Simulation summary

Compound; Symmetry; Case; Theory; Remark; Result
tetragonal HfZrSiGeO8; I-4, #82; -; GGA-PBE; -; calculated band-gap energy 4.1 eV
orthorhombic Zn2TeSe; Pmc2_1, #26; -; PW91; -; ΔEf -0.5 eV/atom
monoclinic Ga2AlAs3; Cm, #8; neutral gallium vacancy (site 1 of 2), 24-atom supercell under -1.6% (10-10) biaxial strain ({211} of the parent cubic lattice); GGA-PBE; -; "average nearest-neighbor outward relaxation at the defect site -0.202 Å; maximum host-atom displacement Δr_max 0.304 Å"
tetragonal LiBaGaP2(100) surface; I-4m2, #119; film 7.9 angstroms in thickness; HSE06@PBE; -; electron affinity (EA) 3.5 eV
monoclinic InGa2Al3AsP5; Cm, #8; -; PET-OMat-S (machine-learned potential); -; V/N 22 Å³/atom
In2AsBi; -; selenium substituting for arsenic in a sheet, 25% Se-doped; PBEsol+SOC; doubtful; vacuum work function 4.0 eV
YRu3B2; P6/mmm; P substituting for B, 25% P; r²SCAN; -; "unit-cell edge length a 5.566 Å; c-axis lattice parameter 3.070 Å; average distance from the dopant site to its 6 nearest neighbors 2.275 Å; relative change in volume per atom 4.816 %"
BiSb3S3Te3; -; sheet; PBEsol+D3; doubtful; electron affinity (EA) 4.3 eV